Simulation summary

At the LAK level, the (110) face of MgHfN2 (magnesium hafnium nitride) in I-42d (8.6 Å film) shows a conduction band minimum below the vacuum level of 2.7 eV.
At the HSEsol level, a slab cut parallel to the (110) plane of Ge2N2O (about 9 Å thick) shows a conduction band minimum below the vacuum level of 4.8 eV.
At the r2SCAN+D3(BJ) level, the (001) face of tetragonal rutile tin(IV) oxide (9.7 Å film) shows a conduction band minimum below the vacuum level of 5.6 eV. In the lab, SnO2 (P42/mnm) shows an electron affinity of 4.8 eV.
According to PBE+rVV10L, a 2D slab of bismuth sulphide (Bi2S3) has a conduction band minimum below the vacuum level of 5.4 eV.
According to PBE+D3(BJ), the (100) face of Ga2AlP3 (gallium aluminum phosphide) in I-4m2 (5.8 Å film) has a conduction band minimum below the vacuum level of 5.1 eV.
At the PBE+D3(BJ) level, a 2D slab of W2S3Te in Pmn2_1 (1 layer) (remark: doubtful) shows a conduction band minimum below the vacuum level of 4.2 eV.
At the PBE+D3(BJ) level, the (0001) face of β-trigermanium tetranitride (4.6 Å film) shows a conduction band minimum below the vacuum level of 5.7 eV.
According to r²SCAN, the (11-20) face of potassium lutetium sulfide (KLuS2) in R-3m (4.0 Å film) has a conduction band minimum below the vacuum level of 2.1 eV.